DFT results

At the r²SCAN+U shifted to the HSE06 gap level, Li5MoBr8 in Cmmm shows a refractive index at long wavelengths of 1.93, an electronic permittivity of 3.72, a refractive index at 589 nm of 1.99, a birefringence at long wavelengths of 0.012, a birefringence at 589 nm of 0.015 and a Abbe number of 21.
At the r²SCAN+rVV10 shifted to the HSE06 gap level, C8H8N2O4S2 in P21/c shows a refractive index at long wavelengths of 1.78, an electronic permittivity of 3.18, a refractive index at 589 nm of 1.83, a birefringence at long wavelengths of 0.453, a birefringence at 589 nm of 0.522 and a Abbe number of 23.